Simulation summary

The (100) surface of Rb4OBr2 (I4/mmm) (13.5 Å film) was studied in r2SCAN meta-GGA, where its surface formation energy equals 0.2 J/m^2. The (001) surface of SrCo4Ge6 (I-42m) (12.8 Å film) was studied in HSE06 hybrid DFT (remark: doubtful: it includes the strain energy of another functional's geometry), where its surface formation energy equals 1.2 J/m^2. The (111) face of Ti6In2N (Fm-3m) (film thickness 4.8 Å) was studied in GGA-PBEsol, where its surface formation energy equals 1.9 J/m^2. Within optB88-vdW, the (010) face of NbPdSi (Pnma) (film thickness 3.7 Å) (remark: doubtful: it includes the strain energy of another functional's geometry) is found to have a surface formation energy of 2.1 J/m^2. The (100) surface of Pd8Cu3 (C2/m) (8.3 Å film) was studied in PET-OMat-S (machine-learned potential), where its surface formation energy equals 1.6 J/m^2. Within rVV10, the (101) face of Ni2TlSe2 (I4/mmm) (film thickness 11.0 Å) (remark: doubtful: it includes the strain energy of another functional's geometry) is found to have a surface formation energy of 0.6 J/m^2. The (001) surface of Hf3AuGa3 (C2/m) (12.5 Å film) was studied in PET-OMat-S (machine-learned potential), where its surface formation energy equals 1.8 J/m^2. Within r2SCAN meta-GGA, the (110) surface of TiVZn4 (P4/mmm) (5.8 Å film) (remark: doubtful: the cells may be in different spin or electronic states, so their differences needn't come from the stated change) is found to have a surface formation energy of 1.7 J/m^2.